Simulation summary

At the LDA level, a neutral H interstitial defect in Ti2CSn MAX phase (32-atom simulation cell, with respect to the elemental phases) (remark: doubtful: it includes the strain energy of another functional's geometry) shows a defect formation energy of 0.34 eV.
Experiment gives Si0.5Ge0.5 (alloy, amorphous) an optical gap of 1.45 eV (film, hydrogenated a-Si,Ge:H, about 50 at.% Ge, glow discharge, Tauc plot). At the PBE0@PBE level, zinc-blende Si0.5Ge0.5 shows a theoretical band gap of 1.75 eV.